Pm-3m YAg(100) on Fd-3m CoAl2O4(100) | r2SCAN+rVV10 | smallest cross-interface atomic separation 2.09 Å | interface dipole potential -2.19 eV
PdSe2/HfNBr vdW heterojunction | r2SCAN+rVV10 with HSE06 band edges (remark: this method failed a lab check: barrier for holes) | valence-band edge of HfNBr above that of PdSe2 -1.05 eV